crystal; symmetry; system; method; remark; result
β-SiC; -; aluminum at the silicon position, M_tot = 1 μ_B at q = 0, M_tot = 0 μ_B at q = -1; HSE; "from an extrapolated curve; such barriers missed their lab check, and real ones can be far lower"; "hole capture barrier E_b (classical, CCD, initial charge state q = -1) 0.00 eV; hole capture barrier from Marcus theory (initial charge state -1) 0.00 eV"
monoclinic HfO2; P21/c; Nb on Hf's site next to interstitial H, net spin 0 μB at charge 0 and 1 μB at charge -1; DD-r2SCAN; "from an extrapolated curve; such barriers missed their lab check, and real ones can be far lower"; classical electron capture barrier at charge 0 from the configuration coordinate diagram 0.27 eV
diamond cubic Si; Fd-3m; Al on Si's site next to interstitial C, net spin 1 μB at charge 0 and 0 μB at charge -1, in a metastable form at charge 0; DD-r2SCAN; such barriers missed their lab check, and real ones can be far lower; "classical electron capture barrier at charge 0 from the configuration coordinate diagram 0.42 eV; electron capture barrier from Marcus theory (initial charge state 0) 0.39 eV; hole capture barrier from Marcus theory (initial charge state -1) 0.78 eV"
β-Ga₂O₃; C2/m, #12; complex of an oxygen monovacancy and titanium at the gallium position, 6 O around the Ga site (mean 2.00 Å) and 4 Ga around the O site (mean 2.01 Å), M = 0 μ_B for charge +3, 1 μ_B for charge +2; HISS; "one charge is never the lowest (negative U); the pair isn't bound at some charges; the host also self-traps holes; such barriers missed their lab check, and real ones can be far lower"; "hole capture barrier E_b (classical, CCD, initial charge state q = +2) 0.88 eV; hole capture barrier from Marcus theory (initial charge state +2) 0.75 eV"
monoclinic ZrO₂; P2₁/c, #14; oxygen interstitial, M_tot = 0 μ_B at q = +2, M_tot = 1 μ_B at q = +1; HSE; "a lower electronic state was found; one charge is never the lowest (negative U); the carrier changes its orbital on the way; the host also self-traps holes; such barriers missed their lab check, and real ones can be far lower"; hole capture barrier E_b (classical, CCD, initial charge state q = +1) 0.17 eV
α-quartz SiO₂; -; complex of zirconium at the silicon position and germanium at the silicon position, M_tot = 0 μ_B at q = 0, M_tot = 1 μ_B at q = -1; HSE; "the same atoms are lower as another defect; the pair isn't bound at some charges; one vibration describes it poorly; from an extrapolated curve; such barriers missed their lab check, and real ones can be far lower"; "classical electron capture barrier at charge 0 from the configuration coordinate diagram 0.45 eV; electron capture barrier from Marcus theory (initial charge state 0) 0.35 eV; hole capture barrier from Marcus theory (initial charge state -1) 1.19 eV"
Ga1 N1; -; complex of tin at the gallium position and manganese at the gallium position, M_tot = 4 μ_B at q = +1, M_tot = 5 μ_B at q = 0; DD-r2SCAN; "from an extrapolated curve; such barriers missed their lab check, and real ones can be far lower"; hole capture barrier E_b (classical, CCD, initial charge state q = 0) 0.25 eV
sapphire (Al₂O₃); -; iron interstitial, total magnetic moment 0 μB for q = +2 and 1 μB for q = +1, metastable configuration at q = +1; r²SCAN; "the spin is unsure; a lower electronic state was found; a real capture probably passes through an excited state; from an extrapolated curve; such barriers missed their lab check, and real ones can be far lower"; classical electron capture barrier at charge +2 from the configuration coordinate diagram 0.30 eV